According to r²SCAN, InSbS2 [P1] has a calculated electronic band gap of 0.51 eV.